Calculated properties

[r²SCAN] Mg₂SrF₆ (P-31m), at 300 kelvin: phonon frequency below which 50% of the heat is carried = 68 cm^-1, phonon frequency below which 90% of the heat is carried = 209 cm^-1
[r2SCAN+rVV10] BeCdTe₂ (Pmc2₁), at 600 kelvin: phonon frequency below which 50% of the heat is carried = 31 cm^-1, phonon frequency below which 90% of the heat is carried = 91 cm^-1
[r2SCAN+U] AlCo₂O₄ (Imma), at 300 kelvin: phonon frequency below which 50% of the heat is carried = 107 cm^-1, phonon frequency below which 90% of the heat is carried = 277 cm^-1
[r²SCAN] GePO₄F (Pnma), at 300 kelvin: phonon frequency below which 50% of the heat is carried = 86 cm^-1, phonon frequency below which 90% of the heat is carried = 224 cm^-1
[r²SCAN] ordered Mg₂.₅Zn₀.₅N₂ (Pmmn), at 300 kelvin: phonon frequency below which 50% of the heat is carried = 77 cm^-1, phonon frequency below which 90% of the heat is carried = 285 cm^-1
[r²SCAN] α-iron tetraphosphide, at 300 kelvin: phonon frequency below which 50% of the heat is carried = 124 cm^-1, phonon frequency below which 90% of the heat is carried = 233 cm^-1
[r2SCAN+rVV10] AuCsTe (Pmma), at 300 kelvin: phonon frequency below which 50% of the heat is carried = 22 cm^-1, phonon frequency below which 90% of the heat is carried = 126 cm^-1
[r²SCAN] W₇Ta (Im-3m), at 300 kelvin: phonon frequency below which 50% of the heat is carried = 127 cm^-1, phonon frequency below which 90% of the heat is carried = 178 cm^-1
[r²SCAN] CdSrB₂O₅ (C2/c), at 300 kelvin: phonon frequency below which 50% of the heat is carried = 44 cm^-1, phonon frequency below which 90% of the heat is carried = 116 cm^-1
[r²SCAN] ZnMg₂Se₂S (Cmc2₁), at 300 kelvin: phonon frequency below which 50% of the heat is carried = 43 cm^-1, phonon frequency below which 90% of the heat is carried = 94 cm^-1
[r2SCAN+rVV10] ordered BaTe₀.₅S₀.₅ (P6₃/mmc), at 300 kelvin: phonon frequency below which 50% of the heat is carried = 44 cm^-1, phonon frequency below which 90% of the heat is carried = 87 cm^-1
[r2SCAN+rVV10] barium trisulfide (BaS₃) (P-42₁m), at 600 kelvin: phonon frequency below which 50% of the heat is carried = 37 cm^-1, phonon frequency below which 90% of the heat is carried = 85 cm^-1
[r²SCAN] stannite Cu2ZnSiS4 (I-42m), at 600 K: phonon frequency below which 50% of the heat is carried = 39 cm^-1, phonon frequency below which 90% of the heat is carried = 70 cm^-1
[r²SCAN] Al₂ScCON (R-3m), at 600 kelvin: phonon frequency below which 50% of the heat is carried = 112 cm^-1, phonon frequency below which 90% of the heat is carried = 359 cm^-1
[r2SCAN+rVV10] InPSe₃S (P1), at 300 kelvin: phonon frequency below which 50% of the heat is carried = 31 cm^-1, phonon frequency below which 90% of the heat is carried = 56 cm^-1
[r2SCAN+U] CoSb2O6 (P-31m), at 300 K: phonon frequency below which 50% of the heat is carried = 82 cm^-1, phonon frequency below which 90% of the heat is carried = 262 cm^-1
[r2SCAN+rVV10] ordered Y₂Te₀.₅Se₂.₅ (C2/m), at 600 kelvin: phonon frequency below which 50% of the heat is carried = 45 cm^-1, phonon frequency below which 90% of the heat is carried = 127 cm^-1
[r²SCAN] Cr₃Al₂CuSe₈ (R3m), at 600 kelvin: phonon frequency below which 50% of the heat is carried = 44 cm^-1, phonon frequency below which 90% of the heat is carried = 90 cm^-1
[r²SCAN] AlGaZnSe₄ (I-4), at 600 kelvin: phonon frequency below which 50% of the heat is carried = 44 cm^-1, phonon frequency below which 90% of the heat is carried = 85 cm^-1
[r2SCAN+U] trinickel bis(arsenate) (Ni₃(AsO₄)₂) (P-1), at 300 kelvin: phonon frequency below which 50% of the heat is carried = 76 cm^-1, phonon frequency below which 90% of the heat is carried = 212 cm^-1
[r²SCAN] VCuAgO₄ (I-4), at 300 kelvin: phonon frequency below which 50% of the heat is carried = 53 cm^-1, phonon frequency below which 90% of the heat is carried = 228 cm^-1
[r²SCAN] Na2NpPuN4 (P2/m), at 300 K: phonon frequency below which 50% of the heat is carried = 70 cm^-1, phonon frequency below which 90% of the heat is carried = 168 cm^-1
[r²SCAN] MgMoN2 (P63/mmc), at 300 K: phonon frequency below which 50% of the heat is carried = 168 cm^-1, phonon frequency below which 90% of the heat is carried = 273 cm^-1
[r²SCAN] hexagonal gadolinium sesquioxide (P-3m1), at 600 kelvin: phonon frequency below which 50% of the heat is carried = 74 cm^-1, phonon frequency below which 90% of the heat is carried = 367 cm^-1
[r2SCAN+rVV10] RuOCl₂ (Immm), at 300 kelvin (remark: These force constants put the top of the spectrum at 860 cm⁻¹, where frozen waves give 912, so the fit is doubtful): phonon frequency below which 50% of the heat is carried = 94 cm^-1, phonon frequency below which 90% of the heat is carried = 327 cm^-1
[r2SCAN+U] VP₂O₇ (Fdd2), at 600 kelvin: phonon frequency below which 50% of the heat is carried = 100 cm^-1, phonon frequency below which 90% of the heat is carried = 717 cm^-1
[r2SCAN+U] TiAl₂MnO₆ (R3), at 600 kelvin: phonon frequency below which 50% of the heat is carried = 90 cm^-1, phonon frequency below which 90% of the heat is carried = 247 cm^-1
[r2SCAN+rVV10] P₂Se (P2₁/m), at 300 kelvin: phonon frequency below which 50% of the heat is carried = 62 cm^-1, phonon frequency below which 90% of the heat is carried = 191 cm^-1
[r²SCAN] OsNaO₃ (Pnma), at 600 kelvin: phonon frequency below which 50% of the heat is carried = 85 cm^-1, phonon frequency below which 90% of the heat is carried = 263 cm^-1
[r²SCAN] Zr3Al4C6 (R-3m), at 300 K: phonon frequency below which 50% of the heat is carried = 148 cm^-1, phonon frequency below which 90% of the heat is carried = 323 cm^-1
[r²SCAN] NiAs-type baria (P6₃/mmc), at 300 kelvin: phonon frequency below which 50% of the heat is carried = 72 cm^-1, phonon frequency below which 90% of the heat is carried = 225 cm^-1
[r²SCAN] BeZnSe₂ (P-4m2), at 600 kelvin: phonon frequency below which 50% of the heat is carried = 62 cm^-1, phonon frequency below which 90% of the heat is carried = 136 cm^-1